DFT results

When monoclinic Y2Sc3Sn2 in C2/m is calculated with r²SCAN, the n(Sn 5p) per atom summed over filled states is 3.4 and the band center ε_5p − EF of occupied Sn states is -2.27 eV. When monoclinic KLiFeCl5 in C2/c is calculated with r2SCAN+U+rVV10, the energy above the hull (EAH) is 51 meV atom⁻¹ and the D_calc is 2.25 g/cm3.